Calculated properties

## TiW intermetallic (#65), +2.4% strain applied along the [001] axis
EAM (force field) results
ΔE vs. the undeformed cell: 7.472 meV per atom
axial stress under uniaxial loading (tensile positive): 5.885 GPa

## face-centered cubic palladium
PBEsol results
elastic modulus C44: 75.77 GPa
polycrystalline Poisson's ratio ν (Hill average): 0.381
longitudinal wave speed c_L in a polycrystal: 4.770 km/s
isotropic aggregate V_S: 2.090 km/s
Debye temperature from elastic constants: 288.1 K
observed: C44 71.7 GPa (fcc, 298 K), Poisson's ratio 0.39 (fcc), longitudinal speed of sound 4.64 km/s (cubic, 0 K), transverse speed of sound 1900 m/s, or 1.9 km/s (fcc), Debye temperature 275 K (fcc, 298 K, calorimetric)

## niobium rhenium selenide (NbReSe4) (#187)
PBE+D3(BJ) results
average volume per atom: 20.1 Å3/atom

## Ge3Si3P4As2, isolated sheet
PBE results
IP: 5.39 eV

## tungsten(IV) selenide, isolated sheet
AM05 results
conduction band minimum below the vacuum level: 3.53 eV

## ordered Ba0.5Sr0.5ZrO3 (#123), biaxially strained by +3.6% in the (001) plane
B3LYP results
calculated direct band gap: 5.026 eV

## CrI3, sheet
LDA results
maximum local spin moment: 3.305 Bohr magnetons

## manganese iron zirconium nitride (Mn3Fe3Zr2N2) (#115)
PBE results
average volume per atom: 11.4 Å3/atom